Simulation summary

compound	symmetry	method	distance to the next valence band [eV]
YCuSnTe3	Cmcm	r2SCAN+rVV10	0.01
bismuth copper niobium oxide (Bi2CuNbO6)	P2_1/c, #14	DFT-r2SCAN	0.00
Cu2CdSiS4	Pmn2_1, #31	DFT-r2SCAN	0.08
Na2CdSiS4	I-4, #82	DFT-r2SCAN	0.22